DFT results

* SnZrBa2O6 [P4/mmm], with the lattice vectors of Pb2ZrSnO6: optB88-vdW hole mass (harmonic mean over directions) 1.270 m_e
* AuScO3 [C2/c]: DFT (PBEsol) energy of formation -1.82 eV per atom
* ReNbS4, nanosheet: DFT-LDA electron affinity 4.77 eV
* PdTeSe [P2_1/c], +1.6% uniaxial deformation along [001]: DFT (PBE) volume 23.1 Å³ per atom
* MoSeTe, nanosheet, in-plane strain: +0.5%, biaxial: PET-MAD-S 1.6 (machine-learned potential) energy relative to the unstrained cell 0.607 meV/atom, mean in-plane stress, positive in tension 0.557 N/m
* ReMoS4 [P-6m2], under 2 GPa: rev-vdW-DF2 volume 17.0 Å³ per atom
* ordered Hf0.5Zr0.25Ti0.25O2 [P-42m]: HSE03 calculated smallest direct gap 4.947 eV
* pyrochlore Nb2Pb2O7: DFT (PBE) lattice constant a 10.81 Å, density 7.499 g/cm³, mean distance to the nearest neighbour 2.104 Å, shortest distance from Nb to its first shell of neighbours 2.015 Å, longest distance from Nb to its first shell of neighbours 2.015 Å [measured: a = 10.508 Å (cubic pyrochlore)]
* In2ScYN4 [R-3m]: DFT (r2SCAN) volume 12.8 Å³ per atom
* C, sheet, +2% uniaxial strain in its plane, at right angles to a shortest lattice vector, other dimensions held: revPBE lowest optical phonon at the zone centre (negative if imaginary) 861.3 cm⁻¹
* α-quartz SiO2 [P3_221], (0001)-plane biaxial strain: +0.5%: PBE+D4 (remark: doubtful: the differences between the cells may be largely numerical noise or rounding) hole mass (harmonic mean over directions) 3.266 m_e
* ordered Hf0.25Zr0.75O2 [P-4m2], under uniaxial strain of +2.4% in the [110] direction, other dimensions fixed: DFT (PBEsol) mean electron mass 0.79 electron masses
* In2O3 [Pnma]: DFT (PBE) (remark: doubtful: it includes the strain energy of another functional's geometry) energy of formation -1.34 eV per atom [measured: In2O3 (Ia-3): formation enthalpy -221.3 kcal/mol (298 K)]
* H2InCrO4 [Pm]: DFT (r2SCAN) (remark: doubtful: it includes the strain energy of another functional's geometry) energy of formation -1.74 eV per atom
* ordered Ga0.6Al0.4P0.6As0.4 [R3m]: PET-OMAD-S+D3(BJ) (machine-learned potential) lowest optical phonon at the zone centre (negative if imaginary) 45.57 cm⁻¹
* ordered Hf0.75Zr0.25O2 [I-42m], (100)-plane biaxial strain: -1.2%: DFT (PBE) (remark: doubtful) hole mass (harmonic mean over directions) 1.562 m_e
* C15 V2Ta [Fd-3m]: rVV10 (remark: doubtful: it includes the strain energy of another functional's geometry) energy of formation -0.10 eV per atom
* VYMg2O6 [Cc]: DFT (PBE) mean distance from the Y site to its 4 nearest neighbours 2.167 Å
* Sn2NiCu2Ag3 [Amm2], under biaxial strain of -2.25% in the (010) plane, other dimensions fixed: DFT (PBEsol) density of states within about 0.2 eV of the Fermi level 0.397 states/eV per atom, energy relative to the unstrained cell 14.84 meV/atom, mean in-plane stress, positive in tension -6.870 GPa
* Ni8CoFe3 [P2/m], under biaxial strain of +3% in the (010) plane, other dimensions fixed: MACE-MPA-0 (machine-learned potential) energy relative to the unstrained cell 25.65 meV/atom, mean in-plane stress, positive in tension 11.38 GPa
* ceria (CeO2): DFT (PBE) calculated band gap 1.86 eV [measured: band gap 3.2 eV (approximate value)]
* Ni9PtFeMn [P3m1], (0001)-plane biaxial strain: -0.8%: MACE-MPA-0 (machine-learned potential) energy relative to the unstrained cell 2.055 meV/atom, mean in-plane stress, positive in tension -3.614 GPa
* AlYO3 [Pnma]: DFT (PBEsol) energy relative to the R-3c structure -33.58 meV/atom
* ordered Sc0.5Al0.5N [I4_1/amd]: optB86b-vdW calculated band gap 0.98 eV